First-principles data

CaCuSnS2 (Pm), no spin by r2SCAN => cell volume per atom 21.6 A^3/atom
tetragonal B1 Sc1 W4 (P4/nmm, #129) by r2SCAN => density 14.12 g/cm³, formation energy with respect to competing phases 265 meV/atom, E_coh 6.98 eV/atom, DOS(E_F) 0.42 per eV per atom
AlF (P3), no spin by r2SCAN => cell volume per atom 13.4 A^3/atom
C15 LaNi2 (Fd-3m), (331) surface, no spin by r2SCAN (remark: perhaps lowered by a distortion) => γ_surf 1.07 J/m²